Calculated properties

Crystal  Case  Theory  Remark  Result
Si-substituted Pbca Hf0.5Zr0.5O2 (antipolar orthorhombic), Si/(all cations) = 6.25%  lattice-matched to the polar phase's (111) plane under +3% biaxial strain, own minimum-energy orientation, cation disorder from a single Hf15Zr15Si2O64 SQS  r2SCAN+rVV10  -  effective coordination number of Si 4.3; mean bond length of Si 1.724 Å; effective coordination number of Hf 6.6; mean bond length of Hf 2.147 Å; effective coordination number of Zr 6.6; mean bond length of Zr 2.165 Å
silicon-doped ZrO2 in the polar Pca2_1 phase, Si on 6.25% of cation sites  (111)-oriented film at +1% biaxial strain, single Zr30Si2O64 special quasirandom structure  r2SCAN+rVV10  the polar phase is strongly distorted  effective coordination number of Si 4.5; mean bond length of Si 1.718 Å; effective coordination number of Zr 6.4; mean bond length of Zr 2.134 Å; effective coordination number of O 3.0; mean bond length of O 2.083 Å
silicon-doped HfO2 in the polar Pca2_1 phase, Si on 6.25% of cation sites  (111)-oriented film at +1% biaxial strain, single Hf30Si2O64 special quasirandom structure  r2SCAN+rVV10  -  effective coordination number of Si 5.2; mean bond length of Si 1.799 Å; effective coordination number of Hf 6.3; mean bond length of Hf 2.116 Å; effective coordination number of O 3.1; mean bond length of O 2.081 Å